First-principles data

reaction Rh(hfac)(CO)2* → Rh(hfac)(CO)* + CO* on Rh(211) precovered with 5.6 NH per nm², 1.78 nm² cell, hfac: hexafluoroacetylacetonate
functional: rev-vdW-DF2
remark: this method missed its lab check on clean surfaces' barriers; it binds differently on the clean surface
TS energy shift, covered minus clean surface, gas-referenced: 1.28 eV